orthorhombic AlInBP<sub>3</sub> (space group No. 31) | r2SCAN | a-axis length: 3.717 Å | b-axis length: 11.44 Å | lattice constant c: 5.282 Å | mass density: 3.630 g/cm3 | mean nearest-neighbour (NN) spacing: 2.184 Å
Mg2Be4SeS5 (space group P1) | r2SCAN | mass density: 2.581 g/cm3 | mean nearest-neighbour (NN) spacing: 2.171 Å | a-axis length: 6.279 Å | b-axis length: 6.299 Å | lattice constant c: 6.377 Å | mean interatomic distance between selenium and its 2 nearest neighbouring atoms: 2.241 Å
tetragonal Mg<sub>2</sub>TaHf (space group No. 123) | r2SCAN | mean atomic volume: 20.0 A^3/atom
rhombohedral GaYCO (space group No. 166), -3% [1-100] uniaxial strain | HSE06 | theoretical minimum direct energy gap: 2.424 eV